Simulation summary

Within HSE06, Hf2Fe2IrRhAlIn (I212121, #24) is found to have an enthalpy of mixing ΔH_mix from the P-4m2 end members Hf2Fe2IrRhAl2 and Hf2Fe2IrRhIn2 of 4.200 meV atom⁻¹.
Hf4Fe4Ir2Rh2Al3In (Fmm2, #42) was studied in HSE12, where its enthalpy of mixing ΔH_mix from the P-4m2 end members Hf2Fe2IrRhAl2 and Hf2Fe2IrRhIn2 equals 5.328 meV atom⁻¹.